Simulation summary

NbO8Ta2Ti [Immm] was studied in r²SCAN, where its lattice constant a equals 5.914 Å, its lattice parameter b equals 6.802 Å, its lattice constant c equals 6.869 Å, its crystal density equals 7.580 g/cm³, its mean nearest-neighbour distance equals 2.009 Å and its shortest O nearest-neighbour distance equals 1.996 Å.
cubic F2Sr was studied in r2SCAN+D3(BJ), where its calculated energy gap equals 7.69 eV.
H-phase CSTi2 was studied in GGA-PBEsol, where its formation energy per atom equals -1.40 eV/atom.
Within GGA-PBE, ZnIn2 [I4/mcm] (+2.4% uniaxial strain along [001]) is found to have a density of electronic states g(E) within roughly 0.2 eV on either side of the Fermi level of 0.399 states/eV per atom, an energy difference ΔE with respect to the unstrained lattice of 1.959 meV atom⁻¹ and a uniaxial stress (tension positive) of 1.260 GPa.